Calculated properties

## Al2Bi3LaO12Sc2 (space group P-4)
PBEsol results
remark: doubtful: the cell and its end members may not have kept one structure
energy of mixing from La2ScAlO6 and Bi2ScAlO6 in the I4/m structure: -0.198 meV/atom